SiH3(ads) on (Co,Si)-terminated CoSi(100) with preadsorbed Co (20.5 nm⁻²), cell cross-section 1.17 nm^2
functional: r²SCAN+rVV10//rev-vdW-DF2
remark: the same calculation in rev-vdW-DF2 missed its lab check on clean surfaces; the energy of spin polarization is rev-vdW-DF2's; an adsorbed state may be short-lived; the slab's lower magnetic state isn't used
energy of formation from SiH4(g) and H2(g): -2.67 eV